First-principles data

Within HSEsol, Fe substituting for Ru (Fe_Ru) in Ba3CaRu2O9 (P-3m1, trigonal) (16.7% Fe) (remark: doubtful: the cell isn't fully relaxed) is found to have a DOS within ~0.4 eV of EF of 0.000 states/eV per atom, a total magnetization of the cell of 0.000 μB and a highest spin magnetic moment among all atomic sites of 2.647 μB. Within HSE06, Ni substituting for Pd in Sc3Pd2Zn7 (C2/m) (1 in 6) is found to have a DOS within ~0.4 eV of EF of 0.542 states/eV per atom. Within OFR2, Ba3LaO4 (C2/m, monoclinic) is found to have a DOS within ~0.4 eV of EF of 0.243 states/eV per atom. Within HSE06, Ga2Al2AsSb3 (P3m1, trigonal) is found to have a DOS within ~0.4 eV of EF of 0.028 states/eV per atom. Within HSE06, a neutral C interstitial (C_i) in Mo5Cr3N8 (Pmm2, orthorhombic) (32-atom cell) is found to have a DOS within ~0.4 eV of EF of 0.330 states/eV per atom. FeCo3Ga4 (P4/mmm, tetragonal) was studied in HSE12, where its DOS within ~0.4 eV of EF equals 0.238 states/eV per atom, its near-EF spin polarization equals -23.12 % and its highest spin magnetic moment among all atomic sites equals 3.154 μB. Within optPBE-vdW, AgTeSe4 (P2/c, monoclinic) is found to have a DOS within ~0.4 eV of EF of 0.439 states/eV per atom. A neutral vacant Ti site (Va_Ti) in TiNbZn2 (P4/mmm, tetragonal) (32-atom cell) was studied in HSE06, where its DOS within ~0.4 eV of EF equals 0.536 states/eV per atom. Within r2SCAN+D3(BJ), Mo2Re2S5Se3 (Pm, monoclinic) is found to have a DOS within ~0.4 eV of EF of 0.399 states/eV per atom. Au substituting for Hf (Au_Hf) in rock-salt hafnium nitride (Fm-3m, cubic) (1 in 27) was studied in HSE06, where its DOS within ~0.4 eV of EF equals 0.219 states/eV per atom. Within PBEsol, a neutral vacant In site (Va_In) in PdAuAgIn (P42/mmc, tetragonal) (32-atom cell) is found to have a DOS within ~0.4 eV of EF of 0.347 states/eV per atom. Within r2SCAN+rVV10, Zr3Fe3NiGe2 (P31m, trigonal) is found to have a DOS within ~0.4 eV of EF of 0.639 states/eV per atom, a near-EF spin polarization of -27.12 % and a highest spin magnetic moment among all atomic sites of 2.844 μB.